DFT results

monoclinic scandium niobium oxide (ScNbO4) [C2/m, #12] was studied in DFT (PBEsol), where its CBM effective mass equals 1.00 m₀.

Within DFT (r2SCAN), monoclinic Li2ThGeS4 [P2/m, #10] is found to have a CBM effective mass of 0.82 m₀.

Within DFT (PBEsol), triclinic BaSiTe3 [P-1, #2] is found to have a CBM effective mass of 0.38 m₀.

Within DFT (r2SCAN), orthorhombic Ga2AlPSb2 [Imm2, #44] (remark: doubtful) is found to have a CBM effective mass of 0.08 m₀.